DFT results

At the r²SCAN level, TiTa3In2C2 (P3m1) shows a density of states at the Fermi level of 0.37 per eV per atom.

According to r2SCAN+rVV10, AgBi2SbS5 (Cmc21) has a shear modulus μ of 16.2 GPa, a Young's modulus of 42.6 GPa, a Poisson coefficient of 0.32, a crystal density of 6.09 g/cm³, a B of 37.2 GPa and a universal anisotropy index A^U of 0.87.

According to r²SCAN, AuBe5-type ZrNi5 (F-43m) has a C11 of 313 GPa, a C12 of 139 GPa and a C44 of 106 GPa.

According to r²SCAN, LaYIrGa (Amm2) has a bare intraband plasma frequency ħω_p of 3.63 eV, a lowest of the three principal unscreened plasma energies of 2.55 eV, a lowest plasmon energy of 12.87 eV, a plasmonic figure of merit −ε′/ε″ at 633 nm of 0.08, a solar absorptivity of the opaque material of 43 % and a VLT (10 nm film) of 27 %.